Q: What does WC give for skutterudite CoP3 (remark: doubtful)?
A: The average DOS within approximately ±0.4 eV of the Fermi level is 0.054 states/eV per atom.

Task: estimate the PBEsol result for RbFe2O6 in Fd-3m, #227 (at the lattice parameters of RbOs2O6).
Answer: average DOS within approximately ±0.4 eV of the Fermi level 0.456 states/eV per atom, near-E_F spin polarization -55.27 % and largest local magnetic moment (spin contribution) 2.127 Bohr magnetons

Q: What does PBE give for HfTa2W4N7 in C2/m, #12?
A: The average DOS within approximately ±0.4 eV of the Fermi level is 0.289 states/eV per atom.

Q: What does PBE give for MnFe3Ni12 in P4/mmm?
A: The average DOS within approximately ±0.4 eV of the Fermi level is 0.833 states/eV per atom, the near-E_F spin polarization is -41.54 % and the largest local magnetic moment (spin contribution) is 3.253 Bohr magnetons.

Task: estimate the rVV10 result for TiMo3Te8 in P-6m2.
Answer: average DOS within approximately ±0.4 eV of the Fermi level 0.292 states/eV per atom, Voigt–Reuss–Hill shear modulus 20.89 GPa, Young's modulus (Voigt–Reuss–Hill average) 52.85 GPa, C11 94.03 GPa, C12 32.79 GPa and C13 16.82 GPa

Task: estimate the PBE+D3 result for Al2B4N5As in P3m1, #156.
Answer: average DOS within approximately ±0.4 eV of the Fermi level 0.153 states/eV per atom

Task: estimate the PBEsol result for Ti2CdSi in P4/mmm, #123.
Answer: average DOS within approximately ±0.4 eV of the Fermi level 0.769 states/eV per atom and total energy with respect to the Pmmm-ordered phase 26.50 meV atom⁻¹

Q: What does PBE give for RuCoPd2Si8 in P2/m?
A: The average DOS within approximately ±0.4 eV of the Fermi level is 0.263 states/eV per atom.